Computed values

- Si-doped Σ13 (510)[001] symmetric tilt grain boundary in fcc Cu, most energetically favourable site, 1 impurity atom per 0.98 nm²: r2SCAN meta-GGA minimum Si-Cu distance from the solute 2.28 angstrom, Q_Bader(Si solute) 0.19 e, Voronoi volume of the Si solute 11.4 Å3